## SiO2(101) surface (α-cristobalite) bearing 4.9 OH/nm² as single silanols, reaction O-SiMe3* + SiH2(NEt2)2 → O-SiH2(NEt2)* + SiMe3(NEt2) (inhibitor's displacement; following O-H* + SiMe3(NMe2) → O-SiMe3* + HNMe2; the grafted Si is bonded to one O of the surface), in-plane supercell area 1.63 nm²
HSE06-D3(BJ)//r²SCAN+rVV10 results
remark: not checked against measurements; a higher saddle may lie on the way
Ea from the adsorbed state: 2.50 eV
ETS − E(separated reactants): 1.43 eV
backward barrier from the adsorbed products: 2.05 eV
energetic span of the reaction path, desorption included (largest rise from any state to a later one): 2.50 eV

## Si(100) (2×1) reconstructed surface with every dimer atom capped by one H, reaction Si3H8 → SiH(SiH3)2* + H* (opening one of the surface's Si-Si bonds), in-plane cell area 1.18 nm²
optB88-vdW//r²SCAN+rVV10 results
remark: r2SCAN+rVV10 missed its lab check on barriers
activation barrier relative to the adsorbed state: 2.18 eV
energy of the transition state with respect to the separated reactants: 1.59 eV